We ran HSE06 on Ga₃AlP₃As (No. 6) and found that its computed widest gap near the Fermi level is 1.986 eV and its computed gap between filled and empty levels is 1.986 eV.

When a V(N)⁰ center (next to 6 In) in Sc₂In₂GaN₅ (No. 166) (supercell of 30 atoms) is calculated with HSE06, the computed widest gap near the Fermi level is 1.403 eV and the computed gap between filled and empty levels is 0.000 eV.

When double perovskite Bi₂MnNiO₆ (No. 14) is calculated with r2SCAN+rVV10, the computed widest gap near the Fermi level is 1.226 eV and the computed gap between filled and empty levels is 1.226 eV.

When a Rb(Cs) center in CsK₂CoO₂ (No. 139) (1-in-5 replacement) is calculated with HISS, the computed widest gap near the Fermi level is 3.000 eV, the computed gap between filled and empty levels is 3.000 eV, the net spin moment of the cell is 10 μB and the largest spin moment on one atom is 1.851 μB.

We ran HSE06 on SrCuTeF (P4/nmm) and found that its computed widest gap near the Fermi level is 2.559 eV and its computed gap between filled and empty levels is 2.559 eV.

We ran HSE06 on Li2PbSnS2Se2 (C2) and found that its computed widest gap near the Fermi level is 2.578 eV and its computed gap between filled and empty levels is 2.578 eV.

We ran DSH on a V(O)⁰ center in La₂OS₂ (No. 72) (supercell of 30 atoms) (remark: doubtful: the moment doesn't fit the electron count, so bands are partly filled on this k-mesh) and found that its computed widest gap near the Fermi level is 1.884 eV, its computed gap between filled and empty levels is 0.000 eV, its net spin moment of the cell is 1 μB and its largest spin moment on one atom is 0.071 μB.

We ran PBEsol on a Sc(Cu) center in 2H-CuAlO₂ (1-in-8 replacement) and found that its computed widest gap near the Fermi level is 0.945 eV and its computed gap between filled and empty levels is 0.111 eV.

When a Sb(Pb) center (6-fold site) in Pb₂O₃ (No. 148) (1-in-16 replacement) is calculated with HSE06, the computed widest gap near the Fermi level is 1.691 eV and the computed gap between filled and empty levels is 0.000 eV.

We ran HSE06 on In₃AlP₃As (No. 160) and found that its computed widest gap near the Fermi level is 1.400 eV and its computed gap between filled and empty levels is 1.400 eV.

We ran HISS on a La(Y) center (9-fold site) in Y₂I₃ (No. 12) (1-in-12 replacement) and found that its computed widest gap near the Fermi level is 0.940 eV and its computed gap between filled and empty levels is 0.940 eV.

When an ultrathin sheet of In₂Ga₄Te₃S₃ is calculated with vdW-DF-C09, the computed widest gap near the Fermi level is 1.442 eV and the computed gap between filled and empty levels is 1.442 eV.